First-principles data

Calculations on an O atom (bonded to 2 In, 1 Ga and 1 Zn; 3.49 Å from the defect) at interstitial H (charge +1; as a hydroxyl; nearest metals Ga at 2.5 Å, Zn at 2.6 Å, Zn at 2.7 Å, In at 2.7 Å and Zn at 3.1 Å) in non-crystalline InGaZnO4 with r2SCAN (remark: such values missed their lab check; a learned potential made the glass) yield a quadrupole coupling C_Q of ¹⁷O of 4.30 MHz and a field-gradient asymmetry η of 0.51.